Simulation summary

revTPSS gives intermetallic BaCd in Pm-3m an enthalpy of formation of -0.3 eV/atom.
r2SCANh gives Zn2Sn2SbAs3 in C2 an enthalpy of formation of -0.2 eV/atom.
r2SCAN+rVV10 gives MnGe2Se4 in R-3m an enthalpy of formation of -0.4 eV/atom.
r²SCAN gives Ca3RuO6 in R-3 an enthalpy of formation of -2.4 eV/atom.
r²SCAN predicts that Sr2MgWO6 in I4/m has an enthalpy of formation of -3.0 eV/atom.
rev-vdW-DF2 gives ZrSe5 (zirconium selenide) in Cmcm an enthalpy of formation of -0.7 eV/atom.
r²SCAN gives La2C2Te in C2/c an enthalpy of formation of -1.0 eV/atom.
r2SCAN+U gives LiMo3O(PO4)3 in P21/m an enthalpy of formation of -2.3 eV/atom.
r²SCAN predicts that intermetallic Pd2MnIn in Fm-3m has an enthalpy of formation of -0.6 eV/atom.
r²SCAN predicts that HfZrNi4B4 (hafnium zirconium nickel boride) in P4/mmm (NM calculation) has an enthalpy of formation of -0.7 eV/atom.
HSE06 predicts that Cs2Al2O(PO4)2 in P-1 has an enthalpy of formation of -2.7 eV/atom.
r²SCAN gives Ca2ZrF8 (calcium zirconium fluoride) in I-42m an enthalpy of formation of -4.1 eV/atom.
r2SCAN+U predicts that Ba2CuGe2O7 in P-421m has an enthalpy of formation of -2.3 eV/atom.
r2SCAN+U predicts that Ba2Ti11O24 in P1 has an enthalpy of formation of -3.3 eV/atom.
r²SCAN predicts that SrHfP2 (strontium hafnium phosphide) in R-3m has an enthalpy of formation of -1.4 eV/atom.
r2SCAN+rVV10 gives Sc2SiSe in I41/amd an enthalpy of formation of -1.3 eV/atom.
r²SCAN predicts that Ba2Sr2As2O in I4/mmm has an enthalpy of formation of -1.9 eV/atom.
r²SCAN predicts that intermetallic RbMg4Sn3 in P4/mmm has an enthalpy of formation of -0.3 eV/atom.
r²SCAN predicts that NaDy3S4 in Pm-3m has an enthalpy of formation of -2.2 eV/atom.
r²SCAN gives Ca2LaTaO6 (calcium lanthanum tantalum oxide) in Pc an enthalpy of formation of -3.4 eV/atom.
r²SCAN gives Ta3Nb2B6 (tantalum niobium boride) in Amm2 an enthalpy of formation of -0.9 eV/atom.
r²SCAN gives Ti6SiN4 in P63/mmc an enthalpy of formation of -1.5 eV/atom.
r2SCAN+U gives NaMn2O4 in Pnma an enthalpy of formation of -2.0 eV/atom.
r²SCAN predicts that NbGaGe (niobium gallium germanide) in Cmcm has an enthalpy of formation of -0.4 eV/atom.